The band of the antisymmetric C-H stretch of CH3 bonded to C (the higher in wavenumber of 2 such; one mode per cell) at the reacting site after the step O-MoCl4* + BEt3 → O-MoEtCl3* + BEt2Cl (earlier: MoCl5 binds at O-H and loses Cl as HCl) on SiO2(101) (α-cristobalite, 4.9 single silanols/nm²) (1.6 nm² supercell) was studied in r2SCAN+rVV10 (remark: the product may have lower forms), where its mean bond distance of the stretching bonds equals 1.095 angstrom and its longitudinal Cartesian force constant between the bonded atoms equals 29.4 eV/Å².